Relaxed structures from a DFT study of an O vacancy near the interface of SiO2 on Si0.75Ge0.25(110) strained to Si

They can include metastable forms and reference structures, such as a clean host or a free molecule. Learned potentials proposed many of the starting structures, and made any amorphous part.

A periodic cell (Ge24H6O72Si128), relaxed in r2SCAN:
230
Lattice="10.8886 0 0 0 11.5491 0 -0.1192 0.8476 31.2664" pbc="T T T"
Si 1.511 4.09 0.543
Si 1.512 0.332 0.628
Si 7.947 2.155 0.647
Si 1.47 7.899 0.634
Si 2.865 6.03 0.68
Si 7.968 6.078 0.683
Si 2.731 9.882 0.7
Si 2.917 2.208 0.781
Si 8.082 9.935 0.806
Si 6.639 0.213 0.858
Si 6.692 4.127 0.852
Si 6.712 8.039 0.854
Si 0.011 0.3 2.506
Si 9.502 2.198 2.468
Si 0.024 4.115 2.457
Si 9.506 6.023 2.488
Ge 0.026 7.949 2.562
Si 9.547 9.921 2.62
Si 4.025 6.048 2.717
Si 3.986 9.907 2.694
Si 5.351 0.246 2.785
Si 4.053 2.181 2.796
Ge 5.402 4.123 2.816
Ge 5.389 7.997 2.798
Si 1.236 0.267 4.543
Si 8.16 2.191 4.469
Si 1.286 4.155 4.488
Si 8.2 6.042 4.5
Si 6.787 0.285 4.617
Ge 2.611 2.194 4.645
Si 2.666 6.044 4.607
Si 1.3 7.942 4.605
Ge 2.642 9.901 4.635
Ge 8.186 9.899 4.598
Si 6.857 4.127 4.661
Si 6.822 7.944 4.671
Si 10.844 0.241 6.506
Ge 9.462 2.166 6.483
Ge -0.024 4.146 6.488
Si 4.078 6.039 6.505
Si 9.496 6.085 6.462
Si 10.86 7.977 6.542
Si 5.456 0.254 6.557
Ge 4.073 2.202 6.587
Si 5.465 4.139 6.551
Si 5.429 7.969 6.567
Si 4.079 9.896 6.558
Si 9.507 9.885 6.577
Ge 8.114 6.058 8.406
Ge 1.337 0.263 8.465
Si 6.785 0.261 8.487
Si 2.696 2.214 8.523
Si 8.118 2.186 8.468
Si 1.33 4.101 8.47
Si 6.767 4.097 8.486
Ge 2.711 6.045 8.472
Si 1.335 7.993 8.467
Si 6.74 8.001 8.52
Si 2.732 9.872 8.494
Si 8.137 9.893 8.492
Si 9.48 2.182 10.395
Si -0.021 4.08 10.394
Ge 5.405 4.117 10.447
Si 4.066 6.079 10.431
Ge 9.538 6.057 10.368
Si 0.01 8.015 10.416
Si 9.504 9.894 10.406
Ge 5.399 11.811 10.442
Si 10.844 11.814 10.429
Si 4.002 2.194 10.457
Si 5.417 7.983 10.473
Si 4.027 9.861 10.462
Si 8.126 2.186 12.328
Si 1.308 4.093 12.335
Ge 8.122 6.048 12.338
Si 2.665 2.179 12.382
Si 6.772 4.088 12.395
Ge 2.664 6.058 12.355
Si 1.299 8.017 12.39
Si 6.733 7.987 12.427
Si 2.696 9.898 12.408
Ge 8.15 9.893 12.376
Si 1.327 11.8 12.35
Si 6.767 11.829 12.4
Si 9.523 6.058 14.243
Si 4.043 2.163 14.288
Ge 9.502 2.208 14.274
Si -0.003 4.142 14.277
Si 5.407 4.065 14.305
Ge 4.088 6.062 14.338
Si -0.043 7.978 14.328
Ge 0.001 11.771 14.342
Si 5.407 11.821 14.321
Si 5.41 8.032 14.387
Si 4.019 9.918 14.379
Si 9.466 9.86 14.367
Si 1.456 4.091 16.125
Ge 8.049 6.056 16.096
Si 2.767 2.152 16.245
Si 6.717 4.089 16.236
Ge 8.171 2.185 16.299
Si 2.716 6.034 16.278
Ge 1.298 7.971 16.329
Si 8.058 9.912 16.256
Si 1.344 11.839 16.325
Si 6.722 11.818 16.271
Si 6.676 8.011 16.382
Si 2.707 9.907 16.371
Si 9.507 5.972 17.912
Si 0.154 4.21 18.007
Si 9.408 10.001 18.148
Si 4.086 2.142 18.209
Si 9.651 2.342 18.198
Si 5.393 4.081 18.186
Si 3.994 5.959 18.243
Si 10.641 7.995 18.187
Si 5.42 11.748 18.238
Si -0.027 11.834 18.261
Si 5.302 7.89 18.386
Si 3.984 9.915 18.393
O 8.5 5.559 19.161
H 3.158 2.175 19.379
O 0.976 4.377 19.434
O 8.678 2.818 19.465
O 6.351 4.079 19.543
O 3.099 5.919 19.626
O 8.543 10.126 19.553
O 0.892 11.614 19.605
O 6.376 11.646 19.58
Si 7.929 4.202 19.82
O 6.171 7.607 19.815
O 3.091 10.177 19.763
Si 1.82 5.338 20.429
Si 0.202 7.945 20.471
Si 7.455 10.859 20.488
Si 1.752 10.639 20.581
O 0.942 6.585 20.958
O 0.958 9.284 20.965
H 9.748 7.948 21.096
Si 6.19 8.152 21.321
O 8.195 4.496 21.384
O 6.784 9.64 21.357
O 8.087 11.94 21.491
O 2.251 4.492 21.717
O 2.006 11.415 21.949
O 4.748 8.125 22.026
O 7.178 7.113 22.339
O 4.735 4.035 22.451
O 3.002 2.097 22.619
Si 7.92 5.487 22.56
Si 3.167 3.688 22.748
O 6.602 2.234 22.768
Si 7.708 1.056 22.935
Si 2.012 0.938 23.181
O 9.207 6.303 23.156
Si 5.917 3.519 23.437
O 0.618 1.594 23.614
O 6.986 4.752 23.613
Si 4.505 8.353 23.626
O 8.432 9.148 23.644
O 8.966 1.646 23.677
Si 8.329 7.567 23.721
O 6.944 11.408 23.732
O 3.237 9.256 23.948
O 4.256 6.876 24.249
O 5.886 9.026 24.177
O 2.859 4.097 24.295
Si 7.187 9.979 24.387
O 2.685 11.729 24.462
Si 10.244 1.192 24.716
O 5.281 3.254 24.904
O 0.826 9.835 24.877
Si 2.383 10.214 24.968
H 0.179 10.599 25.003
O 7.938 7.106 25.198
Si 3.879 3.802 25.529
O 10.132 2.562 25.752
Si 3.721 6.703 25.779
O 2.128 6.986 25.884
O 7.529 10.146 25.945
O 10.387 7.076 26.166
O 8.97 4.886 26.305
O 4.09 5.217 26.3
Si 8.896 6.485 26.384
O 3.298 2.687 26.519
O 2.938 9.978 26.484
H 6.509 0.847 26.611
O 4.508 7.847 26.598
Si 9.476 3.44 26.897
Si 0.915 7.073 26.945
Si 6.721 11.022 27.061
Si 4.115 9.254 27.31
O 5.327 10.288 27.319
O 8.165 2.803 27.643
O 8.25 7.056 27.741
O 1.402 1.327 27.795
Si 2.679 2.296 27.947
O 1.046 8.375 27.876
O 1.04 5.839 27.963
O 10.492 3.708 28.151
O 7.507 10.982 28.468
O 9.893 12.091 28.589
O 2.199 3.636 28.722
O 9.702 9.484 28.699
O 3.774 1.505 28.844
Si 0.831 4.5 28.814
O 3.848 8.819 28.854
Si 7.503 3.355 29.006
O 7.429 4.956 28.974
Si 0.376 9.224 29.05
Si 0.57 12.163 28.974
O 5.973 2.853 29.105
Si 7.48 6.55 29.059
O 5.969 7.141 29.116
Si 8.962 10.868 29.104
O 1.135 10.653 29.158
Si 4.828 2.079 29.924
Si 4.787 7.964 29.866
O 8.348 2.903 30.332
O 0.701 1.377 30.401
O 0.559 4.852 30.376
O 8.356 6.987 30.361
O 0.485 8.53 30.508
O 3.82 6.949 30.682
O 8.886 10.913 30.716
O 5.527 0.908 30.794
H 3.569 10.75 30.837
O 4.019 3.06 30.927
O 5.516 9.001 30.871
H 5.605 5.03 30.998

A periodic cell (Ge24H6O72Si128, charge +1, net moment 1 μB), relaxed in r2SCAN:
230
Lattice="10.8886 0 0 0 11.5491 0 -0.1192 0.8476 31.2664" pbc="T T T"
Si 1.497 4.116 0.518
Si 1.475 0.34 0.602
Si 7.922 2.174 0.604
Si 2.851 6.063 0.648
Si 7.948 6.09 0.619
Si 2.891 2.218 0.745
Si 1.447 7.921 0.659
Si 2.712 9.899 0.697
Si 6.62 0.228 0.828
Si 6.667 4.147 0.822
Si 6.693 8.051 0.833
Si 8.062 9.944 0.789
Si 9.483 2.217 2.434
Si 0.014 4.13 2.438
Si -0.003 0.315 2.496
Si 9.482 6.035 2.454
Ge 0 7.962 2.572
Si 9.527 9.94 2.607
Si 4.02 6.056 2.687
Si 3.977 9.919 2.684
Si 5.341 0.257 2.766
Si 4.029 2.192 2.77
Ge 5.396 4.125 2.801
Ge 5.385 8.001 2.788
Si 8.156 2.197 4.449
Si 1.228 0.28 4.532
Si 1.274 4.168 4.475
Si 8.195 6.045 4.486
Si 6.773 0.299 4.605
Ge 2.609 2.201 4.638
Si 2.664 6.049 4.585
Si 1.289 7.951 4.604
Ge 2.64 9.904 4.632
Ge 8.178 9.908 4.591
Si 6.845 4.136 4.654
Si 6.814 7.954 4.665
Si 10.848 0.24 6.504
Ge 9.457 2.174 6.468
Ge -0.022 4.145 6.487
Si 4.07 6.046 6.495
Si 9.488 6.091 6.463
Si 5.454 0.255 6.555
Ge 4.067 2.212 6.586
Si 5.466 4.142 6.554
Si 5.431 7.967 6.568
Si 10.861 7.975 6.55
Si 4.072 9.902 6.562
Si 9.502 9.892 6.573
Ge 8.127 6.052 8.43
Ge 1.337 0.268 8.469
Si 6.783 0.265 8.488
Si 2.702 2.212 8.535
Si 8.126 2.181 8.464
Si 1.327 4.107 8.479
Si 6.769 4.102 8.495
Ge 2.717 6.042 8.47
Si 1.329 7.995 8.483
Si 6.744 8.005 8.525
Si 2.736 9.866 8.506
Si 8.146 9.89 8.498
Si 9.485 2.182 10.393
Si -0.011 4.073 10.415
Si 4.073 6.08 10.432
Ge 9.538 6.056 10.416
Si 0.018 8.006 10.445
Si 9.509 9.895 10.419
Si -0.032 11.808 10.441
Si 4.01 2.198 10.474
Ge 5.422 4.112 10.471
Si 5.433 7.973 10.484
Si 4.03 9.858 10.48
Ge 5.409 11.801 10.454
Si 8.138 2.177 12.328
Si 2.685 2.174 12.411
Si 1.317 4.092 12.361
Si 6.783 4.086 12.434
Ge 2.682 6.047 12.36
Ge 8.142 6.037 12.413
Si 1.306 8.007 12.425
Si 6.747 7.982 12.444
Si 2.71 9.883 12.438
Ge 8.169 9.883 12.397
Si 1.345 11.797 12.363
Si 6.775 11.825 12.414
Si 4.063 2.161 14.324
Ge 9.522 2.205 14.261
Si 0.017 4.135 14.316
Ge 4.103 6.05 14.341
Si 5.422 11.806 14.342
Si 5.435 4.056 14.363
Si 9.526 6.047 14.353
Si -0.019 7.956 14.381
Si 5.431 8.012 14.403
Si 4.033 9.902 14.413
Si 9.494 9.851 14.388
Ge 0.026 11.766 14.355
Si 1.47 4.08 16.173
Si 2.803 2.153 16.294
Ge 8.204 2.178 16.278
Si 6.737 4.074 16.315
Si 2.752 6.008 16.286
Ge 8.079 6.033 16.256
Si 8.078 9.886 16.265
Si 1.377 11.833 16.331
Si 6.758 11.811 16.274
Ge 1.315 7.943 16.395
Si 6.688 8.004 16.4
Si 2.717 9.894 16.408
Si 0.199 4.174 18.091
Si 9.518 5.908 18.123
Si 9.678 2.299 18.176
Si 4.063 5.971 18.233
Si 9.425 9.942 18.16
Si -0.032 11.786 18.227
Si 5.457 11.764 18.238
Si 4.134 2.162 18.261
Si 5.482 4.085 18.326
Si 10.67 7.946 18.282
Si 5.306 7.934 18.392
Si 3.992 9.959 18.43
H 3.192 2.132 19.419
O 8.631 2.691 19.383
O 1.057 4.328 19.506
O 8.662 5.441 19.461
O 3.088 6.011 19.555
O 8.575 10.102 19.563
O 0.844 11.553 19.594
O 6.438 11.662 19.552
O 6.437 4.081 19.682
O 6.174 7.647 19.781
O 3.125 10.29 19.806
Si 8.024 4.055 20.026
Si 1.922 5.341 20.441
Si 7.462 10.825 20.479
Si 0.283 7.919 20.57
Si 1.745 10.662 20.601
O 1.018 6.541 21.037
O 1.079 9.254 21.033
H 9.849 7.939 21.225
Si 6.209 8.122 21.328
O 6.751 9.648 21.331
O 8.089 11.896 21.507
O 8.417 3.952 21.572
O 2.549 4.518 21.663
O 1.846 11.539 21.943
O 4.721 8.17 21.983
O 7.105 7.103 22.244
O 3.102 2.105 22.597
O 4.989 3.947 22.598
Si 3.387 3.689 22.741
Si 7.713 0.796 23.015
Si 1.958 1.089 23.126
O 6.528 1.89 23.071
Si 8.843 4.358 23.082
O 9.268 5.952 23.125
O 0.631 1.993 23.451
Si 8.183 7.131 23.475
Si 6.081 3.33 23.645
Si 4.508 8.374 23.58
O 8.531 8.728 23.641
O 9.031 1.358 23.73
O 7.184 11.062 23.799
O 7.406 4.232 23.873
O 3.37 9.462 23.914
Si 10.1 2.529 24.048
O 4.054 6.934 24.189
O 5.928 8.842 24.208
O 2.94 4.088 24.255
Si 7.356 9.593 24.398
O 2.416 11.856 24.472
H 0.537 8.95 24.685
O 0.822 9.865 24.704
Si 2.369 10.289 24.899
O 7.809 6.797 25.039
O 5.314 3.25 25.08
Si 3.876 3.827 25.561
O 10.124 2.687 25.683
Si 3.583 6.736 25.728
O 1.977 6.985 25.834
O 7.667 9.797 25.975
O 10.271 7.213 26.139
O 3.995 5.274 26.289
Si 8.795 6.524 26.295
O 9.077 4.942 26.38
O 2.848 10.066 26.444
H 6.853 12.193 26.395
O 3.205 2.732 26.523
O 4.346 7.879 26.565
Si 9.465 3.481 26.931
Si 0.793 7.062 26.931
Si 6.834 10.832 26.926
O 5.32 10.318 27.047
Si 4.071 9.335 27.218
O 8.13 2.826 27.592
O 8.103 7.095 27.633
O 1.346 1.328 27.798
Si 2.622 2.302 27.949
O 0.861 5.767 27.871
O 1.039 8.313 27.913
O 10.479 3.577 28.196
O 7.462 10.819 28.422
O 9.838 12.024 28.537
O 2.161 3.642 28.747
O 9.688 9.419 28.708
O 3.724 1.502 28.832
Si 0.776 4.476 28.814
O 3.89 8.992 28.799
O 7.356 4.979 28.906
Si 7.446 3.378 28.955
Si 7.397 6.579 28.981
Si 0.508 12.138 28.958
O 5.927 2.849 29.051
O 5.893 7.177 29.076
Si 0.362 9.195 29.064
O 1.101 10.637 29.142
Si 8.916 10.795 29.075
Si 4.746 8.054 29.811
Si 4.797 2.075 29.892
O 8.299 2.941 30.281
O 8.292 7 30.284
O 0.618 1.345 30.393
O 0.52 4.89 30.362
O 0.468 8.531 30.535
O 3.731 7.058 30.6
O 8.841 10.903 30.684
O 5.512 0.913 30.764
H 3.545 10.76 30.83
O 4.006 3.061 30.909
O 5.495 9.032 30.86
H 5.559 5.054 30.983

A periodic cell (Ge24H6O72Si128), relaxed in r2SCAN:
230
Lattice="10.8886 0 0 0 11.5491 0 -0.1192 0.8476 31.2664" pbc="T T T"
Si 1.498 4.127 0.532
Si 1.475 0.35 0.617
Si 7.921 2.186 0.616
Si 7.948 6.101 0.63
Si 2.848 6.076 0.66
Si 1.446 7.931 0.671
Si 2.711 9.91 0.71
Si 6.623 0.237 0.836
Si 2.889 2.229 0.758
Si 6.667 4.157 0.833
Si 6.695 8.059 0.843
Si 8.061 9.953 0.8
Si 9.483 2.226 2.446
Si 0.012 4.143 2.45
Si -0.006 0.328 2.507
Si 9.483 6.045 2.463
Ge -0.002 7.974 2.582
Si 9.527 9.949 2.617
Si 4.02 6.065 2.696
Si 3.98 9.928 2.695
Si 5.342 0.27 2.772
Si 4.032 2.2 2.779
Ge 5.392 4.139 2.81
Ge 5.382 8.013 2.794
Si 1.229 0.288 4.543
Si 8.153 2.211 4.462
Si 1.276 4.175 4.487
Si 8.192 6.058 4.496
Si 6.775 0.308 4.613
Ge 2.606 2.215 4.644
Si 2.66 6.062 4.593
Si 1.291 7.96 4.614
Ge 2.636 9.919 4.638
Ge 8.174 9.922 4.6
Si 6.846 4.144 4.66
Si 6.815 7.962 4.67
Si 10.844 0.257 6.511
Ge 9.459 2.182 6.479
Ge 10.863 4.162 6.496
Si 4.072 6.054 6.5
Si 9.489 6.099 6.471
Si 5.45 0.27 6.56
Ge 4.068 2.22 6.593
Si 5.463 4.156 6.56
Si 5.427 7.982 6.571
Si 10.856 7.991 6.556
Si 4.074 9.91 6.566
Si 9.504 9.902 6.579
Ge 8.12 6.069 8.435
Ge 1.34 0.275 8.473
Si 6.784 0.273 8.493
Si 2.698 2.228 8.538
Si 8.119 2.197 8.469
Si 1.329 4.114 8.484
Si 6.768 4.11 8.501
Ge 2.713 6.057 8.475
Si 1.332 8.002 8.484
Si 6.743 8.012 8.527
Si 2.734 9.881 8.508
Si 8.14 9.905 8.5
Si 9.485 2.19 10.396
Si -0.015 4.089 10.417
Si 4.073 6.088 10.434
Ge 9.539 6.065 10.416
Si 0.015 8.021 10.443
Si 9.511 9.903 10.417
Si -0.036 11.823 10.44
Si 4.009 2.206 10.476
Ge 5.416 4.128 10.474
Si 5.428 7.989 10.485
Si 4.032 9.865 10.48
Ge 5.403 11.817 10.454
Si 8.134 2.191 12.328
Si 2.68 2.189 12.409
Si 1.315 4.101 12.362
Si 6.784 4.093 12.433
Ge 2.676 6.062 12.36
Ge 8.139 6.051 12.413
Si 1.305 8.017 12.422
Si 6.747 7.99 12.443
Si 2.706 9.898 12.433
Ge 8.166 9.897 12.395
Si 1.345 11.805 12.361
Si 6.776 11.832 12.412
Si 4.062 2.17 14.321
Ge 9.523 2.213 14.259
Si 0.013 4.148 14.316
Ge 4.101 6.06 14.338
Si 5.42 11.82 14.337
Si 5.432 4.07 14.359
Si 9.526 6.056 14.35
Si -0.024 7.97 14.378
Si 5.427 8.026 14.4
Si 4.032 9.912 14.408
Si 9.493 9.86 14.385
Ge 0.022 11.779 14.351
Si 1.469 4.09 16.172
Si 2.8 2.165 16.289
Ge 8.2 2.189 16.275
Si 6.738 4.084 16.311
Si 2.751 6.02 16.285
Ge 8.077 6.046 16.255
Si 8.075 9.898 16.263
Si 1.375 11.842 16.329
Si 6.756 11.82 16.271
Ge 1.315 7.952 16.389
Si 6.686 8.014 16.397
Si 2.715 9.906 16.405
Si 0.196 4.184 18.087
Si 9.517 5.917 18.12
Si 9.676 2.308 18.171
Si 4.063 5.98 18.23
Si 9.423 9.953 18.155
Si -0.033 11.797 18.223
Si 5.453 11.775 18.233
Si 4.134 2.173 18.255
Si 5.482 4.096 18.319
Si 10.668 7.957 18.278
Si 5.303 7.944 18.387
Si 3.99 9.969 18.425
H 3.195 2.148 19.418
O 8.636 2.699 19.389
O 1.052 4.335 19.508
O 8.664 5.45 19.465
O 3.094 6.014 19.561
O 8.575 10.116 19.564
O 0.837 11.564 19.597
O 6.43 11.671 19.556
O 6.436 4.088 19.68
O 6.17 7.658 19.783
O 3.122 10.3 19.807
Si 8.023 4.063 20.021
Si 1.919 5.35 20.436
Si 7.459 10.835 20.475
Si 0.28 7.928 20.562
Si 1.741 10.671 20.596
O 1.019 6.552 21.036
O 1.076 9.263 21.033
H 9.85 7.945 21.229
Si 6.208 8.133 21.326
O 6.754 9.658 21.335
O 8.085 11.906 21.509
O 8.406 3.961 21.573
O 2.538 4.527 21.667
O 1.842 11.546 21.944
O 4.723 8.182 21.989
O 7.102 7.115 22.249
O 3.095 2.114 22.602
O 4.981 3.955 22.6
Si 3.378 3.698 22.741
Si 7.707 0.804 23.015
Si 1.95 1.095 23.125
O 6.521 1.898 23.074
Si 8.836 4.366 23.081
O 9.264 5.959 23.128
O 0.623 1.998 23.455
Si 8.182 7.14 23.478
Si 6.074 3.34 23.646
Si 4.51 8.384 23.585
O 8.531 8.738 23.645
O 9.023 1.365 23.735
O 7.176 11.07 23.799
O 7.399 4.241 23.875
O 3.376 9.476 23.92
Si 10.092 2.538 24.051
O 4.049 6.946 24.192
O 5.93 8.847 24.218
O 2.934 4.097 24.257
Si 7.355 9.602 24.4
O 2.409 11.864 24.474
H 0.542 8.951 24.709
O 0.825 9.867 24.707
Si 2.37 10.298 24.904
O 7.809 6.807 25.043
O 5.307 3.259 25.081
Si 3.869 3.835 25.563
O 10.117 2.697 25.686
Si 3.578 6.746 25.731
O 1.971 6.994 25.838
O 7.672 9.811 25.976
O 10.269 7.225 26.146
O 3.99 5.283 26.29
Si 8.792 6.534 26.303
O 9.077 4.953 26.384
O 2.851 10.078 26.449
H 6.847 12.202 26.397
O 3.2 2.74 26.524
O 4.341 7.888 26.567
Si 9.462 3.492 26.939
Si 0.789 7.072 26.939
Si 6.836 10.841 26.932
O 5.325 10.32 27.048
Si 4.072 9.343 27.226
O 8.128 2.836 27.598
O 8.099 7.107 27.638
O 1.345 1.34 27.804
O 0.854 5.776 27.875
O 1.04 8.323 27.919
Si 2.621 2.312 27.955
O 10.479 3.587 28.199
O 7.466 10.831 28.424
O 9.839 12.036 28.545
O 2.162 3.656 28.744
O 9.691 9.432 28.706
O 3.727 1.514 28.832
Si 0.775 4.486 28.824
O 3.891 9 28.804
O 7.354 4.989 28.898
Si 7.443 3.389 28.964
Si 7.395 6.59 28.989
Si 0.51 12.15 28.968
O 5.923 2.862 29.052
O 5.891 7.187 29.077
Si 0.363 9.207 29.072
O 1.103 10.648 29.138
Si 8.919 10.805 29.084
Si 4.746 8.064 29.823
Si 4.796 2.087 29.901
O 8.297 2.954 30.286
O 8.291 7.006 30.288
O 0.622 1.356 30.4
O 0.522 4.9 30.368
O 0.466 8.546 30.541
O 3.729 7.069 30.606
O 8.842 10.906 30.69
O 5.515 0.927 30.767
H 3.537 10.767 30.837
O 3.998 3.072 30.909
O 5.501 9.044 30.862
H 5.567 5.065 30.987

A periodic cell (Ge24H6O72Si128, charge +2), relaxed in HSE06:
230
Lattice="10.8886 0 0 0 11.5491 0 -0.1192 0.8476 31.2664" pbc="T T T"
Si 1.525 4.098 0.594
Si 1.506 0.336 0.663
Si 7.945 2.171 0.674
Si 2.87 6.045 0.704
Si 7.973 6.081 0.703
Si 1.477 7.911 0.686
Si 2.736 9.893 0.736
Si 2.913 2.208 0.814
Si 8.082 9.945 0.828
Si 6.642 0.227 0.87
Si 6.69 4.138 0.877
Si 6.724 8.044 0.882
Si 0.006 0.31 2.528
Si 9.505 2.208 2.483
Si 0.021 4.126 2.481
Si 9.508 6.029 2.505
Ge 0.019 7.958 2.592
Si 9.548 9.933 2.636
Si 4.032 6.056 2.733
Si 3.992 9.916 2.72
Si 5.357 0.25 2.797
Si 4.062 2.182 2.815
Ge 5.401 4.13 2.839
Ge 5.393 8.005 2.819
Si 8.16 2.197 4.479
Si 1.291 4.164 4.503
Si 8.201 6.049 4.513
Si 1.237 0.274 4.557
Si 6.791 0.293 4.628
Si 2.667 6.052 4.616
Si 1.304 7.949 4.626
Ge 8.186 9.908 4.612
Ge 2.611 2.2 4.658
Si 6.865 4.134 4.676
Si 6.829 7.95 4.689
Ge 2.643 9.909 4.655
Si 10.844 0.246 6.515
Ge 9.465 2.172 6.489
Ge -0.024 4.153 6.498
Si 4.083 6.045 6.509
Si 9.5 6.093 6.469
Si 5.458 0.26 6.564
Ge 4.079 2.209 6.595
Si 5.467 4.147 6.557
Si 5.429 7.975 6.576
Si 10.86 7.984 6.554
Si 4.086 9.903 6.571
Si 9.512 9.891 6.586
Ge 8.113 6.065 8.409
Ge 1.342 0.268 8.468
Si 6.79 0.267 8.489
Si 2.695 2.221 8.526
Si 8.117 2.191 8.47
Si 1.334 4.106 8.475
Si 6.771 4.102 8.486
Ge 2.71 6.052 8.47
Si 1.338 8.001 8.47
Si 6.742 8.009 8.524
Si 2.734 9.877 8.497
Si 8.137 9.899 8.493
Si 9.482 2.187 10.391
Si -0.021 4.083 10.393
Ge 5.403 4.122 10.44
Si 4.07 6.087 10.424
Ge 9.544 6.064 10.367
Si 0.011 8.024 10.412
Si 9.507 9.9 10.4
Ge 5.397 11.816 10.437
Si 10.842 11.82 10.425
Si 4.003 2.199 10.454
Si 5.417 7.988 10.47
Si 4.029 9.864 10.46
Si 8.124 2.191 12.316
Si 1.309 4.096 12.328
Ge 2.659 6.065 12.341
Ge 8.121 6.052 12.334
Si 1.33 11.803 12.339
Si 2.662 2.182 12.372
Si 6.775 4.091 12.382
Si 1.3 8.026 12.381
Si 6.734 7.992 12.418
Si 2.695 9.903 12.399
Ge 8.148 9.899 12.366
Si 6.768 11.836 12.391
Si 9.526 6.062 14.238
Si 4.043 2.166 14.271
Ge 9.506 2.213 14.257
Si -0.004 4.148 14.266
Si 5.404 4.066 14.28
Ge 4.089 6.066 14.317
Si -0.046 7.983 14.312
Ge 0 11.773 14.327
Si 5.407 11.827 14.307
Si 5.408 8.037 14.37
Si 4.023 9.925 14.362
Si 9.466 9.862 14.353
Si 1.455 4.092 16.11
Ge 8.048 6.059 16.092
Si 2.765 2.156 16.222
Si 6.718 4.091 16.201
Si 8.055 9.915 16.237
Ge 8.17 2.191 16.28
Si 2.712 6.034 16.252
Ge 1.302 7.974 16.304
Si 2.703 9.915 16.343
Si 1.346 11.844 16.304
Si 6.726 11.823 16.253
Si 6.678 8.016 16.359
Si 9.51 5.969 17.909
Si 0.161 4.211 17.994
Si 5.399 4.082 18.137
Si 9.408 10.004 18.12
Si 4.087 2.152 18.175
Si 9.654 2.348 18.173
Si 3.997 5.955 18.201
Si 10.639 7.998 18.159
Si -0.031 11.841 18.228
Si 5.413 11.759 18.203
Si 5.28 7.898 18.333
Si 3.978 9.927 18.352
O 8.543 5.56 19.2
H 3.176 2.186 19.36
O 0.977 4.369 19.437
O 8.706 2.813 19.477
O 6.367 4.075 19.494
O 8.55 10.139 19.546
O 3.12 5.908 19.604
O 0.862 11.619 19.607
O 6.354 11.653 19.576
O 3.09 10.194 19.743
Si 7.936 4.192 19.784
O 6.129 7.616 19.795
Si 1.834 5.349 20.388
Si 0.209 7.936 20.43
Si 7.43 10.842 20.436
Si 1.734 10.617 20.52
O 0.965 6.589 20.941
O 0.962 9.274 20.955
H 9.771 7.939 21.094
Si 6.15 8.166 21.279
O 6.763 9.643 21.342
O 8.129 4.456 21.383
O 8.043 11.918 21.5
O 2.277 4.521 21.705
O 1.955 11.39 21.934
O 4.736 8.134 22.04
O 7.146 7.117 22.321
O 2.96 2.115 22.546
O 4.771 3.977 22.455
Si 7.877 5.506 22.502
Si 3.189 3.707 22.71
Si 7.593 0.937 22.921
O 6.721 2.269 22.913
Si 2.123 0.887 23.115
O 9.174 6.301 23.111
Si 5.937 3.553 23.488
O 6.988 4.791 23.622
Si 4.476 8.325 23.629
O 8.393 9.144 23.624
O 0.684 1.544 23.698
Si 8.29 7.557 23.672
O 6.806 11.343 23.716
O 8.958 1.281 23.778
O 3.231 9.27 23.957
O 4.172 6.862 24.245
O 5.858 8.955 24.233
O 2.857 4.041 24.267
Si 7.135 9.926 24.391
O 2.757 11.754 24.428
Si 10.251 1.786 24.464
O 5.285 3.282 24.938
O 0.835 10.144 24.875
Si 2.452 10.255 24.987
O 7.957 7.12 25.173
H 0.378 9.382 25.234
Si 3.853 3.788 25.535
O 10.09 2.615 25.769
Si 3.663 6.696 25.784
O 2.071 6.987 25.896
O 7.596 10.206 25.897
O 10.38 7.189 26.181
O 9.063 4.946 26.298
O 4.019 5.208 26.291
Si 8.897 6.56 26.392
O 3.259 2.659 26.493
O 2.942 9.994 26.496
H 6.546 0.855 26.627
O 4.454 7.834 26.591
Si 9.438 3.547 27.011
Si 0.896 7.079 27.001
Si 6.751 11.019 27.05
O 5.358 10.262 27.189
Si 4.135 9.251 27.314
O 8.143 2.846 27.643
O 8.222 7.08 27.736
O 1.384 1.336 27.802
O 1.068 8.383 27.905
Si 2.678 2.29 27.953
O 0.951 5.822 27.966
O 10.525 3.671 28.17
O 7.53 10.934 28.443
O 9.902 12.067 28.57
O 2.215 3.658 28.678
O 9.731 9.478 28.708
O 3.78 1.508 28.829
Si 0.852 4.497 28.861
O 7.425 4.977 28.907
O 3.899 8.869 28.856
Si 7.452 3.384 29.037
Si 0.572 12.162 29.006
O 5.932 2.88 29.082
Si 7.458 6.568 29.073
O 5.951 7.151 29.107
Si 0.397 9.23 29.099
Si 8.972 10.849 29.124
O 1.151 10.66 29.156
Si 4.812 2.091 29.939
Si 4.794 7.982 29.894
O 8.314 2.936 30.329
O 0.701 1.377 30.415
O 0.587 4.843 30.4
O 8.342 6.976 30.362
O 0.505 8.541 30.539
O 3.793 6.984 30.672
O 8.872 10.916 30.716
O 5.545 0.938 30.786
O 3.98 3.062 30.915
O 5.542 9.003 30.882
H 3.563 10.76 30.864
H 5.624 5.034 31
